We ran GGA-PBEsol on magnesium gallium selenide (I$\bar{4}$2m) and found that its formation energy per atom is -0.74 eV atom⁻¹. When PdV (P4/nmm) is calculated with r²SCAN, the formation energy per atom is -0.20 eV atom⁻¹. We ran GGA-PBEsol on W$_2$VN$_3$ (Cm) and found that its formation energy per atom is -0.72 eV atom⁻¹. When AlZnScO$_4$ (R3m) is calculated with r²SCAN, the formation energy per atom is -3.05 eV atom⁻¹. When Zn$_4$PbS$_2$Se$_3$ (R3m) is calculated with HSE06, the formation energy per atom is -0.76 eV atom⁻¹. When Zn$_3$HgBeS$_3$Te$_2$ (Cm) is calculated with r2SCAN+rVV10, the formation energy per atom is -0.64 eV atom⁻¹. When Ru$_6$Nb$_2$B (Fm$\bar{3}$m) is calculated with r²SCAN, the formation energy per atom is -0.33 eV atom⁻¹. We ran HSE06 on SrCa3Ag6In2 (R3m) and found that its formation energy per atom is -0.31 eV atom⁻¹.